Calculated properties

1. Al2SiS [I-42d]: TASK computed smallest valence-to-conduction band gap at the same k-point 2.259 eV
2. Na2O [P42/mnm]: AFQMC E_coh 2.990 eV atom⁻¹; vs measured: Na2O (Fm-3m): cohesive energy = 210.8 kcal/mol (atomization energy per formula unit)
3. BaRhAsO6 [P312], in the BaRhSbO6 lattice: HISS computed band gap 2.4 eV
4. Li2ClI [I-42d], -1.5% biaxial strain in the (001) plane: HSE06 computed smallest valence-to-conduction band gap at the same k-point 5.559 eV